Calculations on CaMg₃Al₂ (space group C2/m) with DFT-r2SCAN yield a reflectance (450 nm) of 74 %, a reflectance (550 nm) of 72 %, a reflectance (633 nm) of 71 % and a reflectance (650 nm) of 71 %. With DFT-r2SCAN, we obtain for Zr₂AlSi (space group P2₁/m) a reflectance (450 nm) of 47 %, a reflectance (550 nm) of 47 %, a reflectance (633 nm) of 48 % and a reflectance (650 nm) of 48 %.